Simulation summary

Task: estimate the HSE06+D3(BJ) result for Bi3S3Se2 (I4/mmm).
Answer: calculated band gap E_g 0.00 eV

Task: estimate the GGA-PBEsol result for Ce3FeIn (Pm-3m).
Answer: average volume per atom 25.0 Å3/atom

Task: estimate the HSE06+D3 result for ScSCl (Pmmn).
Answer: bulk modulus 27 GPa

Q: What does LAK give for Cu4Ga3Sn3 (P3m1) (remark: doubtful)?
A: The DOS within ~0.2 eV of E_F is 0.250 states/eV per atom.

Q: What does r²SCAN give for ordered Mn2Pd4Mg0.5Zn0.5Bi (C2/m)?
A: The longitudinal wave velocity of the polycrystalline aggregate is 3.897 km/s, the S-wave velocity of the polycrystalline material is 1.687 km/s and the Debye temperature from elastic constants is 223.1 K.

Q: What does PET-OMat-S (machine-learned potential) give for BaMgAu2As2 (P-3m1)?
A: The formation energy per atom is -0.64 eV per atom.

Task: estimate the PET-MAD-S 1.6 (machine-learned potential) result for GaAl6Sb4As3 (R3m).
Answer: G_VRH 32.38 GPa, Young's modulus E in the Hill approximation 81.73 GPa, elastic stiffness constant C11 104.5 GPa, elastic stiffness constant C12 35.63 GPa, elastic stiffness constant C13 29.26 GPa and elastic stiffness constant C33 118.1 GPa

Task: estimate the r2SCAN+D3(BJ) result for InGaAl4Se6 (Cm) (+3.38% shear strain between [010] and [001]) (remark: doubtful).
Answer: electron effective mass 0.52 m0

Task: estimate the MACE-MPA-0 (machine-learned potential) result for CaZrO3 (calcium zirconate) (P4/mbm).
Answer: formation energy per atom -3.34 eV per atom
Experiment gives CaZrO3 (Pnma) a formation enthalpy of -1765.2 kJ/mol (298 K).

Task: estimate the r²SCAN result for LaFeO3 (lanthanum ferrite) (Imma) (-0.8% biaxial strain in the (001) plane).
Answer: calculated band gap E_g 0.00 eV

Q: What does GGA-PBEsol give for SrTiV2O8 (C2/m)?
A: The formation energy per atom is -2.73 eV per atom.

Task: estimate the r²SCAN result for Cs2In2Bi2S (I4/mmm).
Answer: formation energy per atom -0.45 eV per atom